Calculated properties

MnFe₂Pd in #123 was studied in r2SCAN meta-GGA, where its ΔEf equals -0.14 eV per atom.
FeAuSi₂ in #9 was studied in r2SCAN meta-GGA, where its ρ equals 9.36 g/cm3, its energy above the convex hull of competing phases equals 79 meV per atom, its cohesive energy (E_coh) equals 4.49 eV per atom and its density of states at the Fermi level equals 0.23 per eV per atom.
CuPt₂ScO₆ in #2 was studied in r2SCAN meta-GGA, where its cell volume per atom equals 11.2 A^3/atom.
Within r2SCAN meta-GGA, Y₂CuHfO₆ in #14 is found to have a ΔEf of -3.21 eV per atom.
Within r2SCAN meta-GGA, Be₄AlO₄N in #44 is found to have a cell volume per atom of 7.6 A^3/atom.
Mn3P2 in P42/nmc was studied in r2SCAN+rVV10, where its maximum local magnetic moment equals 3.88 Bohr magnetons, its μ_0M_s equals 0.00 T and its magnetic energy difference ΔE = E_other − EFM (lowest-energy other order) equals -297.4 meV per magnetic atom.
Within r2SCAN+rVV10, the (001) surface of TeO2 in Pnma is found to have a surface energy σ of 0.28 J/m2.
Within r2SCAN meta-GGA, KLiMn₅Cu₂As₅ in #129 is found to have a ρ of 5.09 g/cm3, an energy above the convex hull of competing phases of 35 meV per atom, a cohesive energy (E_coh) of 3.37 eV per atom and a density of states at the Fermi level of 0.21 per eV per atom.